Computed values

formula, system, functional, remark, quadrupole coupling eQVzz/h of ¹¹⁵In [MHz], field-gradient asymmetry η, net spin on the atom (in its Voronoi cell) [electrons], net s spin on the atom (in its PAW sphere) [electrons], net p spin on the atom (in its PAW sphere) [electrons], net d spin on the atom (in its PAW sphere) [electrons]
c-In2O3, "O(i)–Ti(In) complex, charge 0, spin 1/2, on the In site with 6 O at a mean 2.19 Å, about C1 symmetry, nucleus: In with 6 O at 2.12 to 2.20 Å, 3.76 Å from the atom with the most spin", HSE, this charge is never the stable one, 125, 0.46, 0.000, -0.002, -0.001, 0.002